Relaxed structures from a DFT study of interstitial Li at the Ga core of the 30° Shockley partial in GaAs (F-43m)

They can include metastable forms and reference structures, such as a clean host or a free molecule. Learned potentials proposed many of the starting structures, and made any amorphous part.

The defect in the dipole's cell (As288Ga288Li, charge +3), relaxed in r2SCAN:
577
Lattice="21.4436 -19.6645 0.9696 20.3312 19.6645 -0.8532 0 0 16.0337" pbc="T T T"
As 12.492 9.396 -0.356
Ga 28.72 10.222 -0.282
As 17.192 6.131 -0.18
Ga 26.444 6.951 -0.197
As 19.484 9.395 -0.165
As 26.422 9.395 -0.205
Ga 14.825 10.203 -0.235
Ga 21.798 10.209 -0.157
As 14.85 12.671 -0.216
Ga 24.11 13.479 -0.153
As 21.91 2.852 -0.058
Ga 17.257 3.68 -0.111
Ga 24.205 3.678 -0.084
As 24.146 6.126 -0.142
Ga 19.509 6.942 -0.146
As 21.801 12.663 -0.128
Ga 17.184 13.477 -0.139
As 17.245 15.939 -0.057
As 24.134 15.931 -0.083
Ga 19.582 16.775 -0.03
As 12.969 -0.46 0.145
As 19.736 -0.414 0.079
Ga 15.214 0.41 0.06
Ga 22.037 0.402 0.068
Ga 19.871 -2.864 0.188
Ga 12.988 -2.919 0.288
Ga 26.873 -2.876 0.261
As 29.29 -6.953 0.412
As 31.627 -3.615 0.41
Ga 10.729 -6.303 0.467
Ga 31.616 -6.113 0.505
As 10.757 -3.896 0.474
As 8.393 -7.011 0.596
Ga 6.098 -2.902 0.716
Ga 33.986 -2.912 0.808
As 6.135 -0.43 0.854
Ga 3.899 0.441 0.958
As 34.24 -0.418 1.117
As 41.209 -0.424 1.094
Ga 38.93 0.429 1.157
As 4.22 2.881 1.197
Ga 6.585 3.679 1.265
As 6.637 6.136 1.371
Ga 34.55 3.801 1.459
As 34.54 6.224 1.514
Ga 8.982 6.913 1.562
Ga 11.325 10.227 1.624
As 11.428 2.803 1.685
As 32.232 3.036 1.682
As 13.688 6.123 1.726
Ga 29.904 6.993 1.685
As 29.896 9.429 1.699
As 9.579 -0.624 1.762
Ga 32.211 0.659 1.837
Ga 13.743 3.667 1.803
As 27.616 6.15 1.802
Ga 16.014 6.94 1.809
As 15.997 9.398 1.783
As 22.955 9.392 1.843
Ga 18.322 10.208 1.837
Ga 25.262 10.208 1.806
As 25.259 12.655 1.832
As 18.431 2.856 1.918
As 25.371 2.856 1.928
Ga 20.738 3.674 1.93
Ga 27.644 3.707 1.856
As 20.674 6.125 1.867
Ga 22.981 6.942 1.859
As 18.337 12.666 1.866
Ga 20.657 13.484 1.886
Ga 23.025 16.773 1.95
As 20.707 15.94 1.965
As 16.281 -0.417 2.119
As 23.239 -0.42 2.073
As 30.121 -0.428 2.113
Ga 11.765 0.391 2.078
Ga 18.577 0.408 2.078
Ga 25.535 0.41 2.051
As 18.739 -16.777 2.191
Ga 21.061 -15.948 2.164
As 21.114 -13.496 2.244
As 21.051 -3.683 2.2
Ga 16.412 -2.868 2.22
Ga 23.362 -2.872 2.208
Ga 23.438 -12.682 2.259
Ga 16.524 -12.646 2.297
As 16.51 -10.205 2.327
As 23.455 -10.226 2.291
Ga 18.823 -9.394 2.287
Ga 25.781 -9.42 2.338
As 25.773 -6.959 2.317
As 18.796 -6.946 2.274
Ga 14.159 -6.155 2.35
Ga 21.109 -6.135 2.262
As 14.119 -3.704 2.307
As 28.065 -3.686 2.31
Ga 28.099 -6.155 2.392
Ga 9.555 -3.011 2.405
Ga 30.4 -2.895 2.377
As 30.447 -10.273 2.492
Ga 11.876 -9.432 2.462
As 11.863 -6.995 2.492
As 32.786 -6.955 2.546
Ga 7.231 -6.2 2.612
Ga 35.125 -6.174 2.746
As 7.249 -3.758 2.665
Ga 7.49 0.409 2.742
As 35.172 -3.698 2.822
Ga 37.527 -2.897 2.915
As 2.827 -0.428 2.967
Ga 0.549 0.424 3.023
As 37.703 -0.426 3.116
Ga 35.456 0.5 3.185
As 7.796 2.821 3.258
As 35.626 2.933 3.442
Ga 10.171 3.576 3.612
As 10.163 6.061 3.599
Ga 33.389 7.002 3.55
Ga 31.018 3.817 3.707
As 31.068 6.233 3.685
Ga 12.492 6.916 3.705
As 12.493 9.393 3.655
Ga 28.73 10.231 3.716
As 17.187 6.124 3.83
Ga 26.446 6.962 3.811
As 19.486 9.393 3.843
As 26.427 9.406 3.8
Ga 14.822 10.209 3.773
As 14.842 12.679 3.794
As 14.928 2.85 3.85
As 21.911 2.853 3.945
As 28.791 2.893 3.874
Ga 17.251 3.669 3.902
Ga 24.203 3.682 3.924
As 24.15 6.13 3.863
Ga 19.506 6.938 3.864
Ga 21.801 10.211 3.851
As 21.813 12.667 3.879
Ga 17.175 13.483 3.867
Ga 24.127 13.487 3.854
As 17.226 15.946 3.948
As 24.178 15.945 3.923
Ga 19.56 16.774 3.977
As 19.769 -0.419 4.073
As 26.663 -0.43 4.099
Ga 15.06 0.407 4.093
Ga 22.058 0.405 4.057
Ga 28.917 0.458 4.073
As 22.188 -16.782 4.162
Ga 24.521 -15.954 4.178
Ga 17.622 -15.93 4.214
As 17.581 -3.689 4.221
As 24.538 -3.692 4.237
Ga 19.882 -2.869 4.193
As 12.735 -0.439 4.199
As 17.649 -13.482 4.289
As 24.586 -13.501 4.266
Ga 19.968 -12.669 4.257
Ga 26.919 -12.696 4.334
As 19.972 -10.217 4.289
Ga 15.355 -9.405 4.345
Ga 22.291 -9.407 4.291
As 15.33 -6.961 4.338
As 22.271 -6.953 4.276
Ga 17.635 -6.139 4.28
Ga 24.592 -6.15 4.306
Ga 12.942 -2.885 4.299
Ga 26.856 -2.885 4.28
As 13.05 -10.235 4.431
As 26.948 -10.235 4.357
As 29.288 -6.957 4.425
As 31.637 -3.636 4.446
Ga 29.281 -9.434 4.47
Ga 10.67 -6.138 4.484
Ga 31.619 -6.129 4.524
As 10.637 -3.662 4.497
As 8.383 -6.991 4.6
Ga 6.168 -2.905 4.718
Ga 33.993 -2.894 4.826
As 6.41 -0.443 4.813
Ga 4.086 0.414 4.931
As 34.245 -0.415 5.145
As 41.124 -0.424 5.1
Ga 38.842 0.43 5.163
As 4.25 2.869 5.196
Ga 6.6 3.669 5.259
As 6.647 6.13 5.367
Ga 34.535 3.8 5.489
As 34.536 6.224 5.541
Ga 8.988 6.913 5.564
Ga 11.327 10.227 5.635
Ga 32.181 0.676 5.664
As 11.387 2.78 5.717
As 32.216 3.055 5.694
As 13.677 6.106 5.739
Ga 29.89 7.015 5.706
As 29.89 9.445 5.706
Ga 13.724 3.643 5.821
As 27.606 6.158 5.812
Ga 16.006 6.931 5.817
As 15.994 9.393 5.788
Ga 18.32 10.206 5.842
Ga 25.261 10.203 5.816
As 25.254 12.649 5.846
As 18.438 2.855 5.924
As 25.354 2.857 5.938
Ga 20.743 3.673 5.939
Ga 27.624 3.717 5.878
As 20.678 6.123 5.875
Ga 22.984 6.94 5.868
As 22.956 9.389 5.852
As 18.337 12.666 5.867
Ga 20.659 13.485 5.888
Ga 23.03 16.78 5.941
As 20.71 15.943 5.958
As 16.307 -0.422 6.067
As 23.191 -0.427 6.089
As 30.114 -0.422 6.1
Ga 18.597 0.407 6.052
Ga 25.469 0.409 6.071
As 18.721 -16.78 6.204
Ga 21.047 -15.948 6.174
As 21.042 -3.688 6.213
Ga 16.414 -2.873 6.213
Ga 23.35 -2.877 6.219
As 21.105 -13.496 6.254
Ga 23.429 -12.678 6.269
Ga 16.519 -12.647 6.313
As 16.507 -10.205 6.343
As 23.451 -10.224 6.3
Ga 18.82 -9.397 6.3
Ga 25.777 -9.42 6.35
As 25.769 -6.96 6.327
As 18.791 -6.948 6.289
Ga 14.164 -6.157 6.343
Ga 21.103 -6.139 6.275
As 14.122 -3.708 6.285
As 28.057 -3.686 6.323
Ga 11.63 0.38 6.274
Ga 11.876 -9.434 6.435
As 11.866 -6.998 6.432
Ga 28.095 -6.155 6.405
Ga 30.389 -2.885 6.39
As 30.449 -10.274 6.499
As 32.788 -6.957 6.563
Ga 7.226 -6.214 6.631
Ga 9.524 -3.01 6.622
As 7.225 -3.776 6.711
Ga 35.122 -6.16 6.76
As 35.164 -3.686 6.847
Ga 37.521 -2.887 6.929
As 2.853 -0.418 6.901
Ga 7.351 0.43 6.941
Ga 0.564 0.424 6.969
As 37.669 -0.419 7.148
As 9.517 -0.618 7.253
Ga 35.395 0.472 7.256
As 7.76 2.847 7.286
As 35.608 2.915 7.464
Ga 10.15 3.594 7.634
As 10.155 6.073 7.61
Ga 33.371 7.026 7.568
Ga 31.02 3.812 7.727
As 31.057 6.235 7.69
Ga 12.489 6.919 7.714
As 12.494 9.395 7.664
Ga 28.72 10.224 7.73
As 17.194 6.13 7.836
Ga 26.442 6.953 7.829
As 26.421 9.397 7.812
Ga 14.825 10.208 7.779
As 14.85 12.676 7.797
As 14.95 2.848 7.858
As 28.783 2.898 7.873
Ga 17.26 3.679 7.906
Ga 24.201 3.677 7.942
As 24.145 6.126 7.876
Ga 19.511 6.941 7.871
As 19.485 9.395 7.85
Ga 21.799 10.208 7.859
As 21.801 12.662 7.887
Ga 17.183 13.483 7.871
Ga 24.111 13.478 7.862
As 17.244 15.944 7.946
As 24.133 15.931 7.931
Ga 28.88 0.459 8.037
As 21.907 2.851 7.96
Ga 19.578 16.778 7.978
As 19.732 -0.416 8.094
As 26.632 -0.428 8.081
Ga 15.219 0.41 8.077
Ga 22.031 0.401 8.083
As 22.193 -16.784 8.159
Ga 24.527 -15.958 8.174
Ga 17.598 -15.938 8.227
As 17.565 -3.683 8.232
As 24.53 -3.696 8.244
Ga 19.869 -2.866 8.204
As 12.972 -0.459 8.162
As 17.644 -13.489 8.301
As 24.589 -13.504 8.265
Ga 19.961 -12.673 8.268
Ga 26.925 -12.706 8.336
As 19.972 -10.222 8.298
Ga 22.289 -9.41 8.302
As 15.316 -6.951 8.35
As 22.27 -6.957 8.285
Ga 24.588 -6.151 8.315
Ga 17.624 -6.134 8.291
Ga 12.99 -2.919 8.305
Ga 26.842 -2.879 8.287
As 13.029 -10.2 8.443
As 26.95 -10.241 8.364
Ga 15.343 -9.397 8.356
As 29.289 -6.957 8.435
Ga 29.282 -9.435 8.477
Ga 10.73 -6.302 8.483
Ga 31.617 -6.113 8.531
As 10.758 -3.896 8.491
As 31.641 -3.621 8.454
As 8.393 -7.01 8.61
Ga 6.099 -2.904 8.731
Ga 33.996 -2.837 8.853
As 6.135 -0.431 8.867
Ga 3.898 0.44 8.968
As 41.197 -0.421 9.088
Ga 38.91 0.424 9.14
As 34.169 -0.376 9.223
As 4.221 2.88 9.212
Ga 6.585 3.679 9.281
As 6.637 6.136 9.387
Ga 34.496 3.782 9.499
As 34.532 6.212 9.542
Ga 8.983 6.914 9.579
Ga 11.327 10.231 9.643
As 11.428 2.803 9.702
As 32.188 3.035 9.682
As 13.689 6.123 9.743
Ga 29.891 7.021 9.712
As 29.89 9.45 9.719
As 9.579 -0.624 9.778
Ga 13.744 3.666 9.82
As 27.612 6.15 9.825
Ga 16.015 6.94 9.824
As 15.998 9.398 9.796
Ga 25.263 10.209 9.826
As 25.259 12.657 9.85
As 18.433 2.856 9.937
Ga 27.648 3.703 9.899
As 20.676 6.124 9.886
Ga 22.983 6.941 9.88
As 22.957 9.392 9.861
Ga 18.322 10.209 9.851
As 18.337 12.667 9.877
Ga 20.657 13.486 9.9
As 30.014 -0.427 10.017
As 25.37 2.857 9.952
Ga 20.74 3.673 9.952
As 20.706 15.942 9.975
Ga 23.024 16.773 9.963
As 16.285 -0.416 10.138
As 23.213 -0.424 10.099
Ga 11.765 0.39 10.094
Ga 18.583 0.409 10.1
Ga 25.499 0.408 10.085
As 18.732 -16.783 10.203
Ga 21.052 -15.952 10.177
As 21.044 -3.686 10.218
Ga 16.414 -2.867 10.238
Ga 23.352 -2.875 10.229
Ga 32.147 0.663 10.168
As 21.11 -13.5 10.26
Ga 23.434 -12.685 10.275
Ga 16.51 -12.65 10.318
As 16.507 -10.207 10.346
As 23.451 -10.23 10.307
Ga 18.819 -9.397 10.305
As 25.765 -6.966 10.334
As 18.792 -6.949 10.292
Ga 21.104 -6.138 10.281
As 14.12 -3.701 10.324
As 28.042 -3.695 10.326
Ga 25.776 -9.424 10.355
Ga 14.159 -6.151 10.367
Ga 28.087 -6.156 10.41
Ga 9.555 -3.011 10.421
Ga 30.356 -2.853 10.367
As 30.448 -10.272 10.509
Ga 11.875 -9.425 10.482
As 11.863 -6.989 10.51
As 32.792 -6.952 10.566
Ga 7.231 -6.202 10.629
As 7.248 -3.759 10.682
Ga 35.131 -6.166 10.761
As 35.19 -3.697 10.835
Ga 7.487 0.409 10.758
Ga 37.546 -2.895 10.929
As 2.827 -0.427 10.975
Ga 0.548 0.424 11.022
As 37.778 -0.436 11.131
Ga 35.516 0.408 11.19
As 7.796 2.82 11.275
As 35.624 2.88 11.444
Ga 10.171 3.576 11.628
As 10.163 6.061 11.615
Ga 33.384 7.013 11.566
Ga 31.062 3.858 11.705
As 31.059 6.267 11.705
Ga 12.492 6.916 11.722
As 12.494 9.393 11.672
Ga 28.729 10.235 11.742
As 17.187 6.124 11.846
Ga 26.45 6.962 11.832
As 26.427 9.407 11.821
Ga 14.824 10.205 11.788
As 14.847 12.672 11.806
As 14.928 2.85 11.868
As 28.835 2.875 11.883
Ga 17.251 3.67 11.919
Ga 24.208 3.68 11.947
As 24.153 6.13 11.885
Ga 19.506 6.94 11.881
As 19.485 9.395 11.86
Ga 21.801 10.212 11.868
As 21.811 12.669 11.895
Ga 17.18 13.476 11.884
Ga 24.125 13.489 11.871
As 24.175 15.947 11.939
As 21.915 2.854 11.969
As 17.238 15.936 11.961
Ga 19.568 16.771 11.994
As 19.774 -0.417 12.101
As 26.658 -0.424 12.119
Ga 15.061 0.407 12.11
Ga 22.065 0.406 12.093
Ga 28.933 0.409 12.057
As 22.187 -16.782 12.173
Ga 24.52 -15.954 12.192
Ga 17.596 -15.941 12.223
As 17.582 -3.687 12.24
Ga 19.883 -2.868 12.214
As 12.736 -0.438 12.217
As 17.649 -13.49 12.302
As 24.587 -13.5 12.282
Ga 19.964 -12.672 12.272
As 19.971 -10.22 12.305
Ga 22.29 -9.408 12.308
As 22.27 -6.955 12.294
Ga 17.637 -6.137 12.298
Ga 24.589 -6.15 12.323
As 24.534 -3.694 12.254
Ga 12.942 -2.884 12.317
Ga 26.846 -2.874 12.296
Ga 26.921 -12.693 12.35
As 13.053 -10.226 12.449
As 26.951 -10.231 12.373
Ga 15.356 -9.399 12.362
As 15.332 -6.956 12.356
As 29.296 -6.947 12.437
As 31.652 -3.596 12.435
Ga 29.285 -9.425 12.485
Ga 10.67 -6.134 12.502
Ga 31.623 -6.093 12.528
As 10.637 -3.659 12.515
As 8.382 -6.987 12.622
Ga 32.254 0.669 12.622
Ga 6.166 -2.906 12.734
Ga 34.032 -2.873 12.839
As 6.405 -0.442 12.829
Ga 4.08 0.414 12.946
As 41.166 -0.428 13.118
As 34.375 -0.425 13.218
Ga 38.899 0.429 13.163
As 4.247 2.87 13.212
Ga 6.599 3.669 13.275
As 6.647 6.131 13.384
Ga 34.532 3.791 13.464
As 34.547 6.218 13.545
As 32.255 2.966 13.644
Ga 8.988 6.915 13.58
Ga 11.326 10.234 13.647
As 11.386 2.779 13.733
Ga 29.895 7.015 13.727
As 29.892 9.446 13.734
Ga 13.723 3.643 13.837
As 13.676 6.106 13.756
As 27.615 6.149 13.83
Ga 16.006 6.93 13.834
As 15.994 9.391 13.805
Ga 25.261 10.204 13.834
As 18.437 2.856 13.942
Ga 27.655 3.702 13.863
As 20.677 6.125 13.893
Ga 22.983 6.941 13.884
As 22.954 9.391 13.869
Ga 18.319 10.205 13.86
As 18.338 12.664 13.887
As 25.253 12.651 13.864
Ga 20.659 13.485 13.907
As 30.323 -0.339 14.036
As 25.376 2.857 13.959
Ga 20.742 3.674 13.957
As 20.711 15.942 13.98
Ga 23.03 16.78 13.961
As 16.306 -0.422 14.086
As 23.221 -0.421 14.124
Ga 18.596 0.409 14.073
Ga 25.512 0.409 14.105
As 18.728 -16.778 14.209
Ga 21.05 -15.946 14.187
As 21.048 -3.683 14.233
Ga 16.414 -2.872 14.232
Ga 23.358 -2.873 14.239
As 21.11 -13.494 14.268
Ga 23.433 -12.674 14.284
Ga 16.523 -12.646 14.321
As 23.456 -10.219 14.315
Ga 18.823 -9.394 14.316
As 25.78 -6.951 14.341
As 18.795 -6.945 14.306
Ga 21.107 -6.136 14.292
As 14.122 -3.707 14.302
As 28.081 -3.666 14.325
Ga 11.627 0.379 14.29
As 16.512 -10.204 14.358
Ga 25.783 -9.412 14.365
Ga 14.164 -6.156 14.36
Ga 28.107 -6.136 14.412
Ga 30.398 -2.799 14.356
As 30.45 -10.271 14.514
Ga 11.877 -9.43 14.451
As 11.866 -6.995 14.45
As 32.788 -6.948 14.568
Ga 9.522 -3.009 14.64
Ga 7.225 -6.213 14.652
As 7.223 -3.775 14.729
Ga 35.13 -6.178 14.774
As 35.185 -3.709 14.851
Ga 37.541 -2.912 14.947
As 2.858 -0.418 14.925
Ga 0.572 0.425 14.998
Ga 7.347 0.43 14.959
Li 32.715 0.702 15.114
As 37.787 -0.448 15.174
Ga 35.573 0.477 15.203
As 9.514 -0.618 15.27
As 7.758 2.847 15.303
As 35.634 2.925 15.452
As 10.154 6.073 15.626
Ga 33.387 7.025 15.564
Ga 10.149 3.594 15.65
Ga 31.058 3.77 15.662
As 31.086 6.203 15.699
Ga 12.487 6.92 15.73
As 14.948 2.848 15.874
As 28.814 2.896 15.885
Ga 29.029 0.464 15.997
As 26.744 -0.42 16.108
As 22.194 -16.782 16.176
Ga 24.528 -15.957 16.192
Ga 17.625 -15.929 16.237
As 17.567 -3.682 16.25
As 17.655 -13.482 16.312
As 24.59 -13.502 16.282
Ga 19.972 -12.667 16.283
As 19.978 -10.216 16.314
Ga 22.296 -9.404 16.317
As 22.28 -6.949 16.302
Ga 17.626 -6.133 16.307
Ga 24.6 -6.142 16.329
As 24.552 -3.684 16.261
Ga 26.926 -12.704 16.352
As 26.951 -10.238 16.379
Ga 15.347 -9.397 16.37
As 15.318 -6.951 16.366
As 13.033 -10.202 16.455
Ga 29.283 -9.433 16.492
